{"compound": "Co2Ni2SiGe3", "space_group": "Pm", "method": "PET-OMat-S (machine-learned potential)", "Voigt–Reuss–Hill shear modulus [GPa]": 57.14, "aggregate Young's modulus Y (VRH) [GPa]": 151.9, "νH": 0.329, "longitudinal acoustic velocity (polycrystalline average) [km s⁻¹]": 5.429, "aggregate shear-wave velocity VS [km s⁻¹]": 2.739, "Debye temperature ΘD from the average sound velocity [K]": 387.7}